formula  symmetry  system  theory  result
intermetallic Mg5La2Y  #139  (110) surface plane, 7.7 Å slab  HSE06 hybrid DFT  mean density of states in a window of roughly ±0.2 eV centred on E_F 0.921 states/eV per atom
V5Se2S2  #12  (001) surface plane, 12.9 Å slab  r2SCAN+D3(BJ)  mean density of states in a window of roughly ±0.2 eV centred on E_F 0.809 states/eV per atom
intermetallic Ba3AuAg3  -  thin film exposing the (100) face, thickness ≈ 11 Å, indices referred to the ordered cell, Cd substituted for the outermost Ag  optPBE-vdW  mean density of states in a window of roughly ±0.2 eV centred on E_F 0.690 states/eV per atom
intermetallic Ca2AgCu2  #15  (010) surface plane, 11.1 Å slab  DFT (PBEsol)  mean density of states in a window of roughly ±0.2 eV centred on E_F 0.519 states/eV per atom
Hf2Zr3N4 (hafnium zirconium nitride)  #164  (10-11) surface plane, 8.2 Å slab  DFT-LDA  mean density of states in a window of roughly ±0.2 eV centred on E_F 0.448 states/eV per atom
intermetallic MgPd2  #62  (100) surface plane, 10.9 Å slab  HISS  mean density of states in a window of roughly ±0.2 eV centred on E_F 0.204 states/eV per atom
intermetallic Mg2ZrTi  #99  (110) surface plane, 10.5 Å slab  WC  mean density of states in a window of roughly ±0.2 eV centred on E_F 1.191 states/eV per atom
NiSe (nickel selenide)  #164  two-dimensional crystal, 1-layer-thick film  DFT-LDA  mean density of states in a window of roughly ±0.2 eV centred on E_F 0.731 states/eV per atom
intermetallic Au2Cu13  #2  (001) surface plane, 11.0 Å slab  AM05  mean density of states in a window of roughly ±0.2 eV centred on E_F 0.315 states/eV per atom
TaMo2S6 (tantalum molybdenum sulfide)  #8  -  HISS  mean density of states in a window of roughly ±0.2 eV centred on E_F 0.194 states/eV per atom
CaCu2Si (calcium copper silicide)  #166  (11-20) surface plane, 4.1 Å slab  r2SCAN meta-GGA  mean density of states in a window of roughly ±0.2 eV centred on E_F 0.292 states/eV per atom
LaBr2 (lanthanum bromide)  #160  -  rev-vdW-DF2  mean density of states in a window of roughly ±0.2 eV centred on E_F 1.497 states/eV per atom; avg. Fermi velocity v_F 1.067 10⁵ m/s